First-principles data

monoclinic ZrO2 (space group P21/c), C on O's site, charge -1, spin 1/2, on the O site with 4 Zr at a mean 2.21 Å, about C1 symmetry, nucleus: Zr with 6 O at 2.07 to 2.32 Å and 1 C at 2.19 Å, 2.19 Å from the atom with the most spin
functional: HSE06
remark: this charge is never the stable one
f component of the site's PAW-sphere spin magnetisation: 0.001 electrons